DFT results

Calculations on a neutral iridium antisite on the silver site in AgIrBa2C (P4/mmm) (30-site supercell, all Δμ = 0 relative to the elemental phases) with TM (remark: doubtful: it includes the strain energy of another functional's geometry) yield a ΔE_f of 1.46 eV.
With r2SCAN, we obtain for AlZn2SrGe (C2) an a of 5.999 Å, a cell parameter along the b axis of 11.16 Å, a c lattice constant of 4.203 Å, a calculated density of 5.257 g cm⁻³, a nearest-neighbor distance averaged over all atoms of 2.696 Å and an average nearest-neighbor distance around Ge (CN = 5) of 2.627 Å.
Calculations on ZrNb3C2N2 (P4/mmm) with PBEsol yield a C33 of 614.6 GPa, a C44 of 144.4 GPa, a Poisson's ratio (Voigt–Reuss–Hill average) of 0.247, a v_L (polycrystal) of 8.371 km s⁻¹, an isotropic aggregate V_S of 4.855 km s⁻¹ and a Debye temperature derived from elastic moduli of 719.4 K.
Calculations on CsKV2N4 (I-4m2) with HSE06 yield a mean atomic volume of 17.4 Å^3/atom.